Computed values

r²SCAN+rVV10 run on Sn3I4Br2 [Fdd2] finished: magnetic moment per atom = 0.00 μB/atom
optB86b-vdW run on ThBi [P4/nmm, #129] finished: E_form = -0.58 eV per atom
r²SCAN+rVV10 run on Cs3NbTeS3 [P1], no spin finished: volumetric mass density = 3.90 g/cm3, crystal binding energy relative to isolated atoms = 3.99 eV per atom
DFT (PBEsol) run on Th2Cr2C3 [C2/m], (001) surface, no spin finished: surface energy σ = 1.57 J m⁻²
hybrid DFT (HSE06) run on PbCeGe2O8 [I-4, #82] finished: computed VBM–CBM gap = 2.28 eV
DFT (r2SCAN) run on Tl2Ca2HfTa2O10 [P2_1/c, #14] finished: magnetic moment per atom = 0.00 μB/atom
hybrid DFT (HSE06) run on Bi3Sb3F22 [P1, #1] finished: computed VBM–CBM gap = 5.41 eV
r²SCAN+rVV10 run on Ag2HgSnTe4 [I-42m, #121], neutral mercury vacancy defect (Vac_Hg) finished: M_tot(with vacancy) − M_tot(pristine) = 0.00 Bohr magnetons
QSGW run on NaSr6O6F [R-3] finished: minimum vertical gap E_g,dir in qsGW = 7.58 eV
hybrid DFT (HSE06) run on CaPt3O6 [Cmmm, #65] finished: computed VBM–CBM gap = 1.11 eV
r²SCANh run on Y12O12(CN2)4TeSe [P2/m] finished: computed VBM–CBM gap = 2.24 eV
the study of doping limits (r²SCAN+rVV10, against HSE06's band edges) run on Cd2Sn2As3P [C2, #5] finished: n-type doping limit (E_CBM − E_F) = -0.65 eV, p-type doping limit relative to the valence band maximum = -0.03 eV
DFT (r2SCAN) run on La2Tl [Pnma, #62] finished: volumetric mass density = 8.02 g/cm3, decomposition energy ΔE_d (compound minus competing phases) = 5 meV atom⁻¹, crystal binding energy relative to isolated atoms = 3.74 eV per atom, Fermi-level density of states = 0.85 per eV per atom
hybrid DFT (HSE06) run on tetragonal TlInTe2 finished: computed minimum direct energy gap = 1.21 eV, computed SOC-corrected band gap = 0.98 eV [experiment: band gap 0.86 eV (indirect)]
DFT (r2SCAN) run on Be2BPN4 [I-4, #82] finished: α_V/3 at 300 K (r2SCAN, full QHA) = 3.1 ppm/K, fraction of the positive contribution to thermal expansion canceled by modes with negative Grüneisen parameters at 300 K (r2SCAN) = 0.00 %
DFT (r2SCAN) run on GeSiO4 [C2, #5] finished: average volume per atom = 13.4 Å^3/atom
hybrid DFT (HSE06) run on CdZnP4 [P2_1/c, #14] finished: computed VBM–CBM gap = 1.52 eV
hybrid DFT (HSE06) run on LiCa6LaTi8O24 [Pm, #6] finished: computed VBM–CBM gap = 3.96 eV
r²SCAN+rVV10 run on CsSnTe2 [C2/m, #12] finished: average volume per atom = 42.8 Å^3/atom
DFT (r2SCAN) run on La2CuGa3 [P-6m2, #187], (11-24) slab finished: electron work function = 3.43 eV
DFT (r2SCAN) run on LaNi6Ge4 [P-6m2, #187], (10-11) slab, spin-unpolarized finished: surface energy σ = 1.36 J m⁻²
hybrid DFT (HSE06) run on RbTaTeO6 [Imma, #74] finished: computed VBM–CBM gap = 4.23 eV
DFT (r2SCAN) run on Pd8H7 [Fm-3m] finished: bulk elastic modulus = 185 GPa
DFT (r2SCAN) run on SrGd7Sc8HO15 [Cm, #8] (remark: the magnetic order is undecided) finished: largest atom-resolved magnetic moment = 6.87 Bohr magnetons, saturation magnetization = 0.14 T, energy gain of the FM state over the most stable alternative spin configuration = -5 meV per magnetic atom
DFT (r2SCAN) run on TiRhSn [F-43m], (311) surface finished: surface energy σ = 1.33 J m⁻²
DFT (r2SCAN) run on KNaPb4Bi2Se4S4 [P2/m, #10], neutral lead vacancy defect (Vac_Pb), in the lead-rich limit finished: formation enthalpy = 2.85 eV
DFT (r2SCAN) run on Mg2Zn2Ta2O9 [P-3c1, #165] finished: computed VBM–CBM gap = 4.25 eV
r²SCAN+rVV10 run on CaSc7In8Te16 [C2/m] finished: average volume per atom = 30.2 Å^3/atom
r²SCAN+rVV10 run on Li2Mg2Hg3Al2S9 [P1, #1] finished: volumetric mass density = 4.22 g/cm3, crystal binding energy relative to isolated atoms = 3.52 eV per atom
hybrid DFT (HSE06) run on La2Ta2O7Cl2 [C2/m, #12] finished: computed VBM–CBM gap = 4.27 eV
r²SCAN+D4 run on Sc2SeSCl2 [P2/c], (010) surface finished: surface energy σ = 0.10 J m⁻²
DFT (r2SCAN) run on LiTi5Sb3 [P6_3/mcm, #193] finished: largest atom-resolved magnetic moment = 0.87 Bohr magnetons, saturation magnetization = 0.05 T, modulus of the electron spin polarization P(E_F) = 7 %, energy gain of the FM state over the most stable alternative spin configuration = -40 meV per magnetic atom